Computed values

r2SCAN gives neutral Ti on the Ta site in TiTaRe2 (space group Fm-3m) (32 atoms per supercell, pure elements as reference) a formation energy of 0.23 eV.
PBE predicts that a neutral Al vacancy in wurtzite AlN (space group P63mc) (36-atom cell, Al-rich) (remark: doubtful: it includes the strain energy of another functional's geometry) has a formation energy of 9.16 eV.
PBE predicts that a neutral Hf monovacancy in HfTaC2 (space group R-3m) (28 atoms per supercell, pure elements as reference) (remark: doubtful: it includes the strain energy of another functional's geometry) has a formation energy of 6.15 eV.
r2SCAN predicts that a neutral Ni-on-Pd antisite in FePdNi2 (space group P4/mmm) (32-atom cell, from the pure elements) has a formation energy of 0.06 eV.
r²SCAN+D3(BJ) gives a neutral S vacancy (next to 2 Ge and 1 Sn) in SnSiGe2S4Se4 (space group Pm) (24-atom cell, from the pure elements) a formation energy of 1.29 eV.
PBEsol gives a neutral N monovacancy (next to 2 Ge and 1 Si) in ordered Ge2.5Si0.5N4 (space group I-4) (28 atoms per supercell, pure elements as reference) a formation energy of 3.28 eV.
PBEsol gives a neutral N interstitial defect in Au2P3 (space group C2/m) (30-atom simulation cell, Au-rich chemical potentials) a formation energy of 1.47 eV.
SevenNet-l3i5 (machine-learned potential) gives a neutral Ir monovacancy in iridium oxide (space group P4_2/mnm) ((001) biaxial strain ε = +0.75%, 24-atom cell, O-rich limit) a formation energy of 0.80 eV.